DFT results

GGA-PBEsol gives Pt₂AuGa₃ (C2) a mass density of 12.72 g/cc, an average nearest-neighbor distance of 2.570 Å, a cell length a of 6.849 Å, a length of lattice vector b of 6.154 Å, a unit-cell edge length c of 4.937 Å and a β angle of the conventional unit cell of 92.76 degrees.